DFT results

compound  functional  remark  shortest C–Ti bond length between adsorbate and surface [Å]  shortest C–Si bond length between adsorbate and surface [Å]  r_max(C–C), adsorbate-internal bonds [Å]  C-H bond length of the adsorbed species [Å]
cyclo[CCCCCHCH] adsorbed on Si/Ti-terminated Ti5Si3(0001)  rev-vdW-DF2  the program warned about an electronic state  2.01  1.92  1.45  1.09